PBEsol gives Ti3MoRu2 in P4/mmm a formation energy from the elements of -0.53 eV atom⁻¹.
optB88-vdW gives Zn5S4Te in P3m1 (remark: doubtful: it includes the strain energy of another functional's geometry) a formation energy from the elements of -0.80 eV atom⁻¹.
PBEsol predicts that Cd2GeTe4 in I-4 has a formation energy from the elements of -0.21 eV atom⁻¹.
SevenNet-l3i5 (machine-learned potential) predicts that SrPdIn in P-6m2 (remark: doubtful: it relaxed to a cell whose proportions differ from the given one's by over 8%) has a formation energy from the elements of -0.60 eV atom⁻¹.
vdW-DF-cx gives AlPd3 in Pm-3m a formation energy from the elements of -0.61 eV atom⁻¹.
PET-OMat-S+D3(BJ) (machine-learned potential) predicts that Mg2ZnI6 in C2/m has a formation energy from the elements of -1.17 eV atom⁻¹.
SevenNet-0 (machine-learned potential) predicts that NbPb2CGe2 in I-4m2 has a formation energy from the elements of 0.84 eV atom⁻¹.
BEEF-vdW gives AgSbS2 in Pnma a formation energy from the elements of -0.25 eV atom⁻¹. Experiment gives AgSbS2 (phase not stated) a formation enthalpy of -103 kJ/mol, or -0.267 eV/atom (298 K, EMF).
BEEF-vdW predicts that HfZrGa in P4/nmm has a formation energy from the elements of -0.34 eV atom⁻¹.
PBEsol gives Ag2ThAu2Se4 in C2/m a formation energy from the elements of -0.51 eV atom⁻¹.
PBEsol predicts that AgTlS2 in P-4m2 has a formation energy from the elements of -0.15 eV atom⁻¹.
r²SCAN predicts that ZrV2C in P63/mmc has a formation energy from the elements of -0.29 eV atom⁻¹.